{"formula": "Sn3Sc3Si2", "sg": "P-62m", "xc": "DFT-HSE06", "calculated VBM–CBM gap [eV]": 0.00}
{"formula": "zinc metagermanate (ZnGeO3)", "sg": "Pnma", "case": "(100)-oriented surface, slab thickness = 5.1 Å", "xc": "r2SCAN+SOC", "CBM depth below vacuum [eV]": 4.53}
{"formula": "AlIn3As2Sb2", "sg": "R3m", "xc": "DFT-HSE06", "formation enthalpy [eV atom⁻¹]": -0.27}
{"formula": "Heusler GaCu2Sc", "sg": "Fm-3m", "case": "hafnium substitutional on scandium (Hf_Sc), 1 out of 8", "xc": "DFT-r2SCAN", "DOS near EF (about ±0.4 eV) [states/eV per atom]": 0.293}